DFT results

When a Ga atom (bonded to 6 O; to 5 O without the defect; 3.49 Å from the defect) at interstitial H (charge -1; as a hydroxyl; nearest metals Ga at 2.4 Å, In at 2.7 Å, In at 2.8 Å, Ga at 3.0 Å and Ga at 3.1 Å) in indium gallium oxide (amorphous, 1 In per 1 Ga) is calculated with r²SCAN (remark: not checked against measurements; a learned potential made the glass; it may ionize in a larger cell; metals trap two of the electrons, and in HSE06 such forms are almost never as stable as charge +1; without the cell's charged background, about 0.2 eV higher per unit of positive charge; with the core hole its sign may differ), the initial-state contribution to the Ga 1s binding energy shift from the average over Ga atoms in the defect-free film is -0.02 eV and the defect-induced initial-state shift in the Ga 1s binding energy of the same atom is 0.07 eV. We ran r²SCAN on a Ga atom (neighbours O at 1.90, 1.90, 1.90 and 1.95 Å; H at 1.72 Å; nearest metal Ga at 2.98 Å; 1.72 Å from the defect) at interstitial H (charge -1; as H on metal; nearest metals Ga at 1.7 Å, In at 1.9 Å, In at 2.9 Å, In at 3.2 Å and Ga at 3.6 Å) in indium gallium oxide (amorphous, 2 In per 1 Ga) (remark: not checked against measurements; a learned potential made the glass; usually not the lowest form at this charge; without the cell's charged background, about 0.2 eV higher per unit of positive charge; with the core hole its sign may differ) and found that its initial-state contribution to the Ga 1s binding energy shift from the average over Ga atoms in the defect-free film is 0.14 eV and its defect-induced initial-state shift in the Ga 1s binding energy of the same atom is -0.02 eV. We ran r²SCAN on a Ga atom (bonded to 4 O; 3.58 Å from the defect) at an O vacancy holding two H (charge +2; as one H on metal and a hydroxyl; the missing O was bonded to 2 Ga and 1 Zn; nearest metals Zn at 1.7 Å, Ga at 1.8 Å, Ga at 3.1 Å, Ga at 3.3 Å and Ga at 3.3 Å) in amorphous Ga-Zn oxide (Ga:Zn = 2:1) (remark: not checked against measurements; a learned potential made the glass; includes a lasting rearrangement of the glass; without the cell's charged background, about 0.2 eV higher per unit of positive charge; with the core hole its sign may differ) and found that its initial-state contribution to the Ga 1s binding energy shift from the average over Ga atoms in the defect-free film is -0.26 eV and its defect-induced initial-state shift in the Ga 1s binding energy of the same atom is -0.16 eV. When a Ga atom (bonded to 3 O and 1 H; to 4 O without the defect; 1.71 Å from the defect) at an O vacancy holding one H (charge +1; as H on metal; the missing O was bonded to 3 Ga; nearest metals Ga at 1.9 Å, Ga at 1.9 Å, Ga at 2.2 Å, Ga at 3.2 Å and Ga at 3.4 Å) in a-Ga₂O₃ is calculated with r²SCAN (remark: not checked against measurements; a learned potential made the glass; without the cell's charged background, about 0.2 eV higher per unit of positive charge; with the core hole its sign may differ), the initial-state contribution to the Ga 1s binding energy shift from the average over Ga atoms in the defect-free film is 0.56 eV and the defect-induced initial-state shift in the Ga 1s binding energy of the same atom is 0.71 eV.